DFT results

We ran DFT (PBEsol) on tetragonal vanadium digermanide (VGe2) [I4/mmm] and found that its volume is 14.3 Å³ per atom.
When tetragonal Zr5GaGe2 [I4/mcm] is calculated with PET-OMat-S (machine-learned potential), the volume is 19.8 Å³ per atom.